Computed values

Q: What does r2SCAN meta-GGA give for NaBa2Ag2 [P4/mbm]?
A: The Re(ε) at 633 nm is -5.1 and the Im(ε) at 633 nm is 6.8.

Q: What does r2SCAN meta-GGA give for tetragonal Ag5Au [#123]?
A: The Re(ε) at 633 nm is -17 and the Im(ε) at 633 nm is 1.5.

Task: estimate the r2SCAN meta-GGA result for SrLa2Ga6 [P6/mmm].
Answer: Re(ε) at 633 nm 2.3 and Im(ε) at 633 nm 12

Q: What does r2SCAN meta-GGA give for orthorhombic Au6InLa [#25]?
A: The Re(ε) at 633 nm is -14 and the Im(ε) at 633 nm is 14.

Task: estimate the r2SCAN meta-GGA result for TbPtP [P-6m2].
Answer: Re(ε) at 633 nm 1.9 and Im(ε) at 633 nm 13

Q: What does r2SCAN meta-GGA give for hexagonal Au6CaZn2 [#191]?
A: The Re(ε) at 633 nm is -9.1 and the Im(ε) at 633 nm is 14.

Task: estimate the r2SCAN meta-GGA result for orthorhombic Al5Zr3 [#47].
Answer: Re(ε) at 633 nm 2.7 and Im(ε) at 633 nm 20

Task: estimate the r2SCAN meta-GGA result for orthorhombic Ga2Pd7Pt2 [#44].
Answer: Re(ε) at 633 nm -11 and Im(ε) at 633 nm 22

Q: What does r2SCAN meta-GGA give for tetragonal NiRhSb2Sr [#129]?
A: The Re(ε) at 633 nm is -3.7 and the Im(ε) at 633 nm is 8.5.

Task: estimate the r2SCAN meta-GGA result for tetragonal NiPd2Pt [#123].
Answer: Re(ε) at 633 nm -19 and Im(ε) at 633 nm 22

Q: What does r2SCAN meta-GGA give for tetragonal AlGeNi6 [#123]?
A: The Re(ε) at 633 nm is -13 and the Im(ε) at 633 nm is 27.

Task: estimate the r2SCAN meta-GGA result for Mg2NbIr3 [Cmmm].
Answer: Re(ε) at 633 nm 7.6 and Im(ε) at 633 nm 20

Task: estimate the r2SCAN meta-GGA result for orthorhombic CuFe2Ge2 [#51].
Answer: Re(ε) at 633 nm 13 and Im(ε) at 633 nm 23

Q: What does r2SCAN meta-GGA give for Nb2VSi6 [C222]?
A: The Re(ε) at 633 nm is 21 and the Im(ε) at 633 nm is 22.

Task: estimate the r2SCAN meta-GGA result for rhombohedral AuCTa2 [#166].
Answer: Re(ε) at 633 nm -0.79 and Im(ε) at 633 nm 21

Task: estimate the r2SCAN meta-GGA result for tetragonal RuSc2 [#139].
Answer: Re(ε) at 633 nm 0.94 and Im(ε) at 633 nm 14

Q: What does r2SCAN meta-GGA give for orthorhombic EuGe2Li [#62]?
A: The Re(ε) at 633 nm is 8.0 and the Im(ε) at 633 nm is 10.

Task: estimate the r2SCAN meta-GGA result for hexagonal CaMgNi [#189].
Answer: Re(ε) at 633 nm -11 and Im(ε) at 633 nm 18

Task: estimate the r2SCAN+rVV10 result for monoclinic PtS6V2 [#12].
Answer: Re(ε) at 633 nm 11 and Im(ε) at 633 nm 9.7

Q: What does r2SCAN meta-GGA give for tetragonal FeHf2Ru [#123]?
A: The Re(ε) at 633 nm is 7.9 and the Im(ε) at 633 nm is 20.

Task: estimate the r2SCAN meta-GGA result for La4CoInBi [Cmcm].
Answer: Re(ε) at 633 nm 2.1 and Im(ε) at 633 nm 15

Task: estimate the r2SCAN meta-GGA result for tetragonal CoZnZr6 [#139].
Answer: Re(ε) at 633 nm -4.4 and Im(ε) at 633 nm 23

Q: What does r2SCAN meta-GGA give for tetragonal NdP2Rh2 [#129]?
A: The Re(ε) at 633 nm is 2.0 and the Im(ε) at 633 nm is 18.

Task: estimate the r2SCAN meta-GGA result for tetragonal Ag2BaIn2 [#139].
Answer: Re(ε) at 633 nm -8.1 and Im(ε) at 633 nm 14

Task: estimate the r2SCAN+rVV10 result for monoclinic AuPtTe4 [#12].
Answer: Re(ε) at 633 nm -22 and Im(ε) at 633 nm 24

Task: estimate the r2SCAN meta-GGA result for tetragonal AlGeY [#139].
Answer: Re(ε) at 633 nm 1.9 and Im(ε) at 633 nm 20

Q: What does r2SCAN meta-GGA give for NiCuAs [P4/nmm]?
A: The Re(ε) at 633 nm is -4.0 and the Im(ε) at 633 nm is 14.

Task: estimate the r2SCAN meta-GGA result for trigonal C2Nb3Sn2Zr [#156].
Answer: Re(ε) at 633 nm 0.39 and Im(ε) at 633 nm 16

Task: estimate the r2SCAN meta-GGA result for cubic GaRh2Y [#225].
Answer: Re(ε) at 633 nm -3.8 and Im(ε) at 633 nm 12

Q: What does r2SCAN meta-GGA give for Sr2Rh2ZnGa [Ibam]?
A: The Re(ε) at 633 nm is -7.5 and the Im(ε) at 633 nm is 18.

Q: What does r2SCAN meta-GGA give for cubic MgPdPtTi [#216]?
A: The Re(ε) at 633 nm is -1.9 and the Im(ε) at 633 nm is 13.

Task: estimate the r2SCAN meta-GGA result for tetragonal Mg2Rh5Si2Zn [#127].
Answer: Re(ε) at 633 nm -0.95 and Im(ε) at 633 nm 18